Calculated properties

DFT-r2SCAN run on three-coordinated Si dangling-bond site (all three neighbours O) near the interface of SiO₂ on a Si(110) substrate, interface model 2, 3.5 Å into the a-SiO₂ from interface 1 (remark: one site in one model; not converged with the cell's size; the same calculation in HSE06 missed its lab check) finished: transition level above valence band of Si (+1/0) = 0.38 eV